[GGA-PBEsol] BeGeN2 (I-42d): static permittivity = 9
[HSE] Al2BiAsTe4 (P2/m) (remark: doubtful: it includes the strain energy of another functional's geometry): energy of formation = -0.1 eV per atom
[GGA-PBEsol] In3Ga5P2As6 (R3m), at 3 GPa: volume = 23 Å³ per atom
[MACE-MPA-0 (machine-learned potential)] beryllium zinc sulfide (BeZn3S4) (I-42m): volume = 19 Å³ per atom
[GGA-PBEsol] lanthanum gold sulfide (LaAuS2) (Pnnm): shear modulus (Hill average) = 18.57 GPa, Young's modulus (Hill average) = 49.83 GPa, Poisson's ratio (Hill average) = 0.342, longitudinal speed of sound in a polycrystal = 3.376 km/s, transverse speed of sound in a polycrystal = 1.654 km/s
[HSE] intermetallic TiNbMoRu (F-43m) (remark: without LO-TO splitting): top optical phonon = 272 cm⁻¹
[BEEF-vdW] scandium zirconium phosphide (ScZrP2) (P4/mmm): bulk modulus = 117 GPa
[rVV10] VF5 (Cc), at 2 GPa (remark: without LO-TO splitting): top optical phonon = 799 cm⁻¹
[r2SCAN+D3(BJ)] calcium tin oxide (Ca6SnO8) (Fm-3m): mean electron mass = 0.41 electron masses
[GGA-PBEsol] LiMg2NS (P4/mmm): hole mass (harmonic mean over directions) = 0.561 m_e, shear modulus (Hill average) = 69.21 GPa, Young's modulus (Hill average) = 164.0 GPa, elastic constant C11 = 194.1 GPa, elastic constant C12 = 58.11 GPa
[DD-PBE0] BaB2HfO6 (R-3c): calculated band gap = 8.0 eV
[r²SCAN] Bi2O2ClI (P4mm): energy of formation = -1.3 eV per atom
[GGA-PBEsol] molybdenum silicide (Mo2Si) (I4/mmm): volume = 14 Å³ per atom
[HSE] SrIrGe2 (R-3m), +2.25% biaxial strain in the (0001) plane: lowest optical phonon at the zone centre (negative if imaginary) = 43.27 cm⁻¹
[vdW-DF-cx] intermetallic LaIrSn3 (I4mm): energy of formation = -0.5 eV per atom
[DD-r2SCANH+SOC] BaAl2Se2Te2 (Cccm), [100] axis strained uniaxially by -2%: calculated band gap = 3.4 eV